Ba₂U₃O₁₁ [Cm, No. 8] | r2SCAN+U | ΔEf: -3.3 eV atom⁻¹
Li2InPO2N2 [Pmn21] | HSE06 | ΔEf: -1.3 eV atom⁻¹